Simulation summary

1. Mo$_3$Al (Pm-3n, No. 223), Mn diffusion by exchange with a vacancy, occupying the Mo lattice site, associated with a missing Mo atom: DFT-r2SCAN (remark: this method missed its lab check; an upper bound) activation energy for diffusion with a frozen-in vacancy concentration 2.96 eV